{"compound": "CaCuAl", "space_group": "P6̄m2", "method": "LDA (VWN)", "remark": "doubtful: it includes the strain energy of another functional's geometry", "energy per atom referenced to the P6̄2m structure [meV/atom]": 78.17}
{"compound": "Ti2Si", "space_group": "P63/mmc", "method": "PET-OMat-S (machine-learned potential)", "energy per atom referenced to the P6̄2m structure [meV/atom]": 36.79}